First-principles data

NbBiO$_{4}$ (space group P2$_{1}$) was studied in SCAN, where its magnetization M equals 0.00 Bohr magnetons per atom.
HfAlBO$_{5}$ (space group P2$_{1}$2$_{1}$2$_{1}$) was studied in r²SCAN, where its magnetization M equals 0.00 Bohr magnetons per atom.
Ca$_{4}$P$_{2}$Te (space group I$\bar{4}$2d) was studied in r²SCAN, where its magnetization M equals 0.00 Bohr magnetons per atom.
Within r2SCAN+U, MoMn$_{2}$MgO$_{6}$ (space group R3) is found to have a magnetization M of 0.00 Bohr magnetons per atom.